Calculated properties

a near-interface V_O–H complex for Al-doped HfO2/SiO2 on Si(001) (0.5 Å into the amorphous SiO2 from interface 2, the first interface of SiO2 with HfO2) was studied in TASK (remark: one site in one model; the passivant doesn't stay bonded at the defect; includes a wider rearrangement of the stack; the same calculation in HSE06 missed its lab check), where its E(+1/-1) − EV, with EV of Si equals 0.34 eV.
B-for-Si substitution near the SiO2/Si(001) interface (in the silicon, 0.6 Å away from interface 1) was studied in DFT (r2SCAN) (remark: one site in one model; one charge is only metastable; the same calculation in HSE06 missed its lab check), where its E(+1/0) − EV, with EV of Si equals -0.53 eV.
Within HISS, a Si vacancy near the interface of a Hf0.5Zr0.5O2/SiO2 stack on Si(001) (in Si, 1.7 Å from interface 1 (upper Si(001) face in contact with SiO2), site coordinated by 4 Si) (remark: one site in one model; a metastable level in HSE06; a nearby site is lower; a lower state of another sort isn't counted; the defect moves or rebonds away from this site; includes a wider rearrangement of the stack; the same calculation in HSE06 missed its lab check) is found to have an E(+2/+1) − EV, with EV of Si of 0.01 eV and an E(+1/0) − EV, with EV of Si of 0.16 eV.
Within DFT (r2SCAN), an N vacancy near the Si3N4-on-Si(001) interface after F addition to the defect (d_int = 3.7 Å (in a-Si3N4, from interface #1)) (remark: one site in one model; a metastable level in HSE06; the same calculation in HSE06 missed its lab check) is found to have an E(+2/+1) − EV, with EV of Si of 0.60 eV.
a V_Si-2H complex near the Si4O5N2/Si(001) interface (in the silicon, 1.0 Å away from interface 1) was studied in DFT (r2SCAN) (remark: one site in one model; one charge is only metastable; the same calculation in HSE06 missed its lab check), where its E(+2/+1) − EV, with EV of Si equals -0.61 eV and its E(-1/-2) − EV, with EV of Si equals 1.19 eV.
a Si dangling bond (Si_3≡Si•) with added S near the HfO2/Si(001) interface (top interface HfO2/Si(001), no. 1, 0.6 Å on the Si side) was studied in HISS (remark: one site in one model; one charge is only metastable; a lower structure may be missing; the passivant also bonds to other atoms; the defect moves or rebonds away from this site; a nearby site is lower; a lower state of another sort isn't counted; its depth differs with its charge; the same calculation in HSE06 missed its lab check), where its E(0/-1) − EV, with EV of Si equals 1.57 eV.
Within HISS, interstitial H near the interfaces of the ZrO2/SiO2 stack on Si(001) (interface 2 (first one between SiO2 and ZrO2), 0.4 Å into a-ZrO2, bonded to 1 O (charge +1) or 2 Zr (charge -1)) (remark: one site in one model; one charge is only metastable; the H stays a proton, with its electrons on the stack's own atoms; its depth differs with its charge; the same calculation in HSE06 missed its lab check) is found to have an E(0/-1) − EV, with EV of Si of -0.26 eV.
a Si vacancy with added 3 H near the interface of Si2N2O on Si(001) (3.5 Å into the Si from interface 1) was studied in HISS (remark: one site in one model; an unsure charge correction; a broken-symmetry spin state; the same calculation in HSE06 missed its lab check), where its E(+2/+1) − EV, with EV of Si equals 0.28 eV.